Compound, Symmetry, Theory, Perceptual lightness L*, a*, "CIELAB b* (+ yellow, − blue)", C*ab
FeCo2, P4/mmm, DFT-r2SCAN, 76, 3, -1, 3
LaCuAl, C2/m, DFT-r2SCAN, 79, 0.00, 2, 2
Ta4NbW4, I4/mmm, DFT-r2SCAN, 78, 1, 2, 2
orthorhombic Hf-Ti-Ir compound Hf2TiIr3, Immm, DFT-r2SCAN, 76, 0.00, -1, 1